Calculated properties

With r2SCAN, we obtain for rhombohedral CaNiF<sub>6</sub> (R-3) a hole self-trapping energy of 0.84 eV and a depth of the self-trapped hole's level of 1.77 eV.
With r2SCAN, we obtain for double perovskite Sr<sub>2</sub>CaTeO<sub>6</sub> a hole self-trapping energy of 0.75 eV and a depth of the self-trapped hole's level of 2.19 eV.
With r²SCAN+rVV10, we obtain for orthorhombic HAsO<sub>2</sub> (Cmm2) a hole self-trapping energy of 0.23 eV and a depth of the self-trapped hole's level of 1.26 eV.
With r2SCAN, we obtain for cubic Sr<sub>4</sub>Ti<sub>3</sub>GeO<sub>12</sub> (Im-3m) a hole self-trapping energy of 0.28 eV and a depth of the self-trapped hole's level of 1.19 eV.
Calculations on orthorhombic AlOCl (Pmmn) with r²SCAN+rVV10 yield a hole self-trapping energy of 0.77 eV and a depth of the self-trapped hole's level of 2.43 eV.
With r²SCAN+rVV10, we obtain for cubic Sr<sub>3</sub>CdF<sub>8</sub> (Pm-3m) a hole self-trapping energy of 1.49 eV and a depth of the self-trapped hole's level of 4.39 eV.
With r2SCAN, we obtain for Ca2YO2(PO4) (Cmc21) a hole self-trapping energy of 0.79 eV and a depth of the self-trapped hole's level of 2.23 eV.
With r2SCAN, we obtain for orthorhombic Li<sub>2</sub>PO<sub>2</sub>N (Cmc2<sub>1</sub>) a hole self-trapping energy of 0.86 eV and a depth of the self-trapped hole's level of 2.01 eV.